{"formula": "indium aluminum phosphide InAlP2", "sg": "P-4m2, tetragonal", "case": "(100) biaxial strain, ε = +2.4%", "xc": "PBE+D3(BJ)", "remark": "doubtful", "electron band mass [m_e]": 0.19}
{"formula": "Zr2N2S", "sg": "P-3m1, trigonal", "case": "(0001) biaxial strain, ε = -1%", "xc": "mBJ", "electron band mass [m_e]": 0.44}